{"formula": "aminated m-HfO2(001) with 3.8 bridging NH2/nm² and 3.8 bridging OH/nm²", "case": "reaction O-H* + Ru(EtCp)2 → O-Ru(EtCp)* + EtCpH (Ru(EtCp)2 = bis(ethylcyclopentadienyl)ruthenium), 1.06 nm² periodic slab, gas held at 10 Pa", "xc": "transition-state theory on rev-vdW-DF2//r²SCAN+rVV10", "remark": "not checked against measurements; the slab has a lower form", "Arrhenius activation energy of desorption of the gaseous product (250 °C) [eV]": 0.67, "log10 of the rate constant of desorption of the gaseous product in s⁻¹ (250 °C)": 12.1}
{"formula": "bare W(110) slab", "case": "reaction Hf(MeCp)2Me(OMe) → C14H19HfO* + H* (by C-H scission; Hf(MeCp)2Me(OMe) = methoxo(methyl)bis(methylcyclopentadienyl)hafnium) at a full inhibitor layer of butanethiol (bound by BuSH → C4H9S* + ½ H2; 6.1 per nm²), less one molecule per cell,, 1.48 nm² of surface per supercell", "xc": "optB88-vdW//r²SCAN+rVV10", "remark": "not checked against measurements; the reference layer relaxed to a lower form", "reaction energy (from the separated reactants to the adsorbed products) [eV]": 0.84}
{"formula": "bare Cu(110) slab", "case": "tricarbonyl(trimethylenemethane)ruthenium adsorbed on a full inhibitor layer of (dimethylamino)trimethylsilane (bound by SiMe3(NMe2) → SiC5H14N* + ½ H2; 1.9 per nm²), less one molecule per cell,, 1.08 nm² of surface per supercell", "xc": "transition-state theory on rev-vdW-DF2//r²SCAN+rVV10", "remark": "not checked against measurements; with estimated vibrations", "Arrhenius activation energy of molecular desorption (250 °C) [eV]": 1.49, "log10 of the rate constant of molecular desorption in s⁻¹ (150 °C)": 0.3, "log10 of the rate constant of molecular desorption in s⁻¹ (250 °C)": 3.8, "log10 of the rate constant of molecular desorption in s⁻¹ (350 °C)": 6.0}
{"formula": "bare Ru(0001) slab", "case": "reaction Ru(tmm)(CO)3 → C7H5O3Ru* + H* (by C-H scission; Ru(tmm)(CO)3 = tricarbonyl(trimethylenemethane)ruthenium) at a full inhibitor layer of imidazole (bound by imidazole → C3H3N2* + ½ H2; 4.4 per nm²), less one molecule per cell,, 1.57 nm² of surface per supercell", "xc": "rev-vdW-DF2//r²SCAN+rVV10", "remark": "not checked against measurements; the top may be a constrained point on the way into the layer", "transition-state energy (relative to the separated reactants) [eV]": 0.11, "activation barrier (from the adsorbed state) [eV]": 0.75, "shift of the transition-state energy by the inhibitor (inhibited less uninhibited surface, each at its best site) [eV]": 3.14}
{"formula": "a-Al2O3 with a surface OH coverage of 7.2 per nm²", "case": "isopropoxodimethylaluminium adsorbed on a full inhibitor layer of (dimethylamino)trimethylsilane (bound by SiMe3(NMe2) + H* → SiC3H9* + C2H7N; 2.7 per nm²), 1.11 nm² of surface per supercell", "xc": "transition-state theory on rev-vdW-DF2//r²SCAN+rVV10", "remark": "not checked against measurements; one patch of a glass that a learned potential made; the slab has a lower form; with estimated vibrations", "Arrhenius activation energy of molecular desorption (250 °C) [eV]": 1.00, "log10 of the rate constant of molecular desorption in s⁻¹ (150 °C)": 9.8, "log10 of the rate constant of molecular desorption in s⁻¹ (250 °C)": 12.1}
{"formula": "a-SiO2 with a surface OH coverage of 4.1 per nm²", "case": "(ethylcyclopentadienyl)(pyrrolyl)ruthenium adsorbed on a full inhibitor layer of (dimethylamino)trimethylsilane (bound by SiMe3(NMe2) + H* → SiC3H9* + C2H7N; 2.8 per nm²), 1.45 nm² periodic slab, gas held at 10 Pa", "xc": "transition-state theory on HSE06-D3(BJ)//r²SCAN+rVV10", "remark": "not checked against measurements; one patch of a glass that a learned potential made; the slab has a lower form; with estimated vibrations", "log10 of the equilibrium fractional coverage by the intact molecule, ignoring reactions (250 °C)": -8.4}
{"formula": "bare TiN(100)", "case": "reaction [C4H11O3Si]* + Mo(CO)6 → [C4H11O3Si]Mo(CO)5* + CO at a full inhibitor layer of butyltrihydroxysilane (bound by Si(nBu)(OH)3 → SiC4H11O3* + ½ H2; 5.6 per nm²), less one molecule per cell,, 1.78 nm² cell, gas at 10 Pa", "xc": "transition-state theory on r²SCAN+rVV10", "remark": "not checked against measurements; a higher saddle may lie on the way; a structure isn't fully relaxed; from a constrained structure, not a true saddle; its electronic state is in doubt; with estimated vibrations", "Arrhenius activation energy of the reaction from the adsorbed state (250 °C) [eV]": 2.75, "log10 of the prefactor of the reaction from the adsorbed state in s⁻¹ (250 °C)": 10.6, "log10 of the rate constant of the reaction from the adsorbed state in s⁻¹ (250 °C)": -15.9}
{"formula": "a-Si3N4 with 4.3 NH2/nm² and 4.3 NH/nm²", "case": "reaction N-H* + MoCp2H2 → N-MoH2(C5H5)* + CpH (MoCp2H2 = bis(cyclopentadienyl)dihydridomolybdenum) at a full inhibitor layer of acetic acid (bound by AcOH + NH2* → C2H3O2* + NH3; 4.3 per nm²), 1.16 nm² periodic slab, gas held at 10 Pa", "xc": "transition-state theory on optB88-vdW//r²SCAN+rVV10", "remark": "not checked against measurements; from a constrained structure, not a true saddle; its edge-sharing tetrahedra may be unusually reactive; one patch of a glass that a learned potential made; the slab has a lower form; with estimated vibrations", "log10 of the rate constant of the reaction from the adsorbed state in s⁻¹ (250 °C)": -18.7}
{"formula": "(110)-oriented Mo with a (2×1) superstructure of O in threefold hollows (one O per two surface Mo atoms)", "case": "reaction [C2H6N]* + Ru(EtCp)2 → EtCp* + [C2H6N]Ru(EtCp) (Ru(EtCp)2 = bis(ethylcyclopentadienyl)ruthenium) at a full inhibitor layer of (dimethylamino)trimethylsilane (bound by SiMe3(NMe2) → SiC3H9* + C2H6N*; 1.1 per nm²), 1.82 nm² periodic slab, gas held at 10 Pa", "xc": "transition-state theory on optB88-vdW//r²SCAN+rVV10", "remark": "not checked against measurements; a structure isn't fully relaxed; from a constrained structure, not a true saddle; the products lie above the transition state; with estimated vibrations", "log10 of the rate constant of the reaction from the adsorbed state in s⁻¹ (250 °C)": -15.5}